{"compound": "release of N,N'-dimethylacetamidinate from adsorbed Al(Me-amd)(CH₃) as Me-amd*, leaving Al(CH₃)*, on Al/Sc-terminated Al₃Sc(111)", "system": "Me-amd: N,N'-dimethylacetamidinate", "method": "rev-vdW-DF2", "remark": "DFT didn't follow the whole path", "transition-state Al–N bond length for the bond being broken [Å]": 2.00, "magnitude of the imaginary vibrational wavenumber at the saddle point, slab kept rigid [cm⁻¹]": 116, "net Bader charge on the adsorbate in the activated complex [e]": -0.58, "ZPE difference between transition state and initial state [eV]": 0.00}
{"compound": "gas-phase dissociative ionization e⁻ + CH2(SiMe3)2 → CH2SiMe3 + SiMe3⁺ + 2 e⁻", "system": "parent molecule: bis(trimethylsilyl)methane", "method": "CCSD(T)//ωB97X-D3(BJ)", "remark": "not checked against measurements", "E_th (thermochemical, 0 K) [eV]": 10.21}
{"compound": "hydrogen-terminated 4H-SiC (0001) with bilayer-height steps", "system": "reaction SiH4(g) + H* → SiH3* + H2(g) (exchange with a surface group; the molecule's Si atom gives one of its own H atoms to the leaving group, and takes the surface's) at a surface C atom at a step's edge, 2.62 nm² surface cell", "method": "ωB97M-V//r2SCAN+rVV10 with a CCSD(T) cluster correction", "remark": "not checked against measurements", "reactant adsorption energy (negative if bound) [eV]": -0.25, "energy change on going from the separated reactants to the separated products [eV]": 0.33, "energy of reaction from isolated reactants to adsorbed products, before any product desorbs [eV]": 0.29, "energy needed to release the adsorbed product into the gas phase [eV]": 0.03}
{"compound": "a free-standing (001) film of 4 cation layers cut from polar orthorhombic (Pca21) Hf0.5Zr0.5O2", "system": "polar axis c, Hf and Zr in alternate planes, in-plane lattice relaxed, with areas as cut, bare, faces named by its polarization as cut", "method": "HSE06 on r2SCAN+rVV10 geometries", "remark": "not checked against measurements", "relative energy of the parent bulk polymorph, referenced to bulk monoclinic P21/c [meV per cation]": 67.1}
{"compound": "clean RuAl(110) surface", "system": "surface Ru atom (bonded to H, 6 Al and 4 Ru, and to C of the adsorbate; 0.1 Å above the adsorbate-free surface's top heavy atom) beside reacted HCOOH (split into CHO2 (on Al and Ru) and H (on Ru)), adsorbed at a surface density of 1.00 × 10¹⁴ per cm²", "method": "RPBE ΔSCF on r2SCAN+rVV10 geometries", "remark": "its lab check passed, but had no case like this; its calibration, in a metal, may not carry over; other products may be lower", "Ru 3d5/2 XPS peak position on a Fermi-referenced binding-energy scale calibrated with one measured line [eV]": 279.18}
{"compound": "amorphous sp²-bonded BN", "system": "one Cl2 molecule, at one cell's lowest site, centred 2.63 Å from the nearest atom of the undisturbed glass, closest contact Cl to N 2.25 Å, at rest", "method": "r2SCAN+rVV10", "remark": "the glass is a bond-switching model; for the intact gas, which may also react with the glass", "maximum guest harmonic frequency in the frozen-host approximation [cm⁻¹]": 370, "harmonic vibrational frequency of the guest's 2nd highest mode with the glass atoms frozen [cm⁻¹]": 230, "3rd highest harmonic eigenfrequency of the guest with the glass immobilised [cm⁻¹]": 190, "4th largest harmonic wavenumber of the guest species with the host immobilized [cm⁻¹]": 160, "5th largest harmonic wavenumber of the guest species with the host immobilized [cm⁻¹]": 150, "6th largest harmonic wavenumber of the guest species with the host immobilized [cm⁻¹]": 100}
{"compound": "vacancy-compensated Pb-doped Pca2₁ HfO₂, Pb on 6.25% of cation sites and vacancies on 3.12% of O sites", "system": "zero external stress, random alloy modelled by one Hf₃₀Pb₂O₆₂ SQS", "method": "r2SCAN", "remark": "not checked against measurements", "calculated bandgap (counting any defect levels) [eV]": 3.33}
{"compound": "the gas-phase reaction Ge2H6 + NH3 → GeH3(NH2) + GeH4", "method": "transition-state theory on CCSD(T)//PBE0-D3(BJ)", "remark": "not checked against measurements; the barrier from the reactants' complex may be much higher", "log10 k_eff (s⁻¹) per molecule at 100 Pa co-reactant pressure and 200 °C": -17.3, "log10 k_eff (s⁻¹) per molecule at 100 Pa co-reactant pressure and 300 °C": -13.6, "log10 k_eff (s⁻¹) per molecule at 100 Pa co-reactant pressure and 400 °C": -11.0}